DFT results

We ran DFT-r2SCAN on Hf2CuAl3 (R-3m) and found that its cell volume per atom is 16.4 A^3/atom.
We ran DFT-r2SCAN on CoSiP (Pmn21) and found that its ρ_calc is 5.07 g/cm3, its formation energy ΔE_cp relative to the most competing phases is 155 meV atom⁻¹, its cohesive energy (E_coh) is 4.57 eV atom⁻¹ and its electronic density of states at the Fermi level N(E_F) is 0.24 per eV per atom.
We ran GW (G0W0 from r²SCAN) on SmZnPO (R-3m) (remark: 4f levels left out) and found that its calculated E_g is 2.28 eV.
We ran DFT (HSE06) on MnF3 (C2/c) (start: HSE06) and found that its energy gap E_g of the HSE06 starting point for one-shot GW is 2.38 eV.
When MgCoGe (P4/nmm) is calculated with DFT-r2SCAN, the shear modulus of elasticity is 57.1 GPa and the tensile modulus is 145 GPa.
When ZnRhIO6 (P312) is calculated with DFT-r2SCAN, the ρ_calc is 6.46 g/cm3, the formation energy ΔE_cp relative to the most competing phases is 53 meV atom⁻¹ and the cohesive energy (E_coh) is 3.56 eV atom⁻¹.
We ran DFT-PBE on La4Co3O10 (I4/mmm) and found that its formation enthalpy is -2.37 eV atom⁻¹.
We ran r²SCAN+rVV10 on K2Co(CO3)2 (I-42d) and found that its formation enthalpy is -1.63 eV atom⁻¹.
When LuFe2O4 (Cm) is calculated with r²SCAN+U, the ρ_calc is 6.75 g/cm3, the formation energy ΔE_cp relative to the most competing phases is 40 meV atom⁻¹ and the electronic density of states at the Fermi level N(E_F) is 0.08 per eV per atom.
We ran DFT-r2SCAN on Hf3Pd4 (R-3) and found that its calculated E_g is 0.00 eV.
When CsHSO4 (P21) is calculated with DFT-HSE06, the calculated smallest direct gap is 7.65 eV.
When Pa2Rh6B (P-3m1) is calculated with DFT-r2SCAN, the net magnetic moment μ is 0.00 μB/atom.